Computed values

| formula | symmetry | experiment | theory | calculated E_gap [eV] |
|---|---|---|---|---|
| HgLi2O4Si | Pmn2_1, no. 31 | - | r²SCAN+rVV10 | 1.9 |
| zinc-blende silicon carbide | - | band gap = 2.3 eV (β, sphalerite, 298 K) | an optimally tuned hybrid | 2.5 |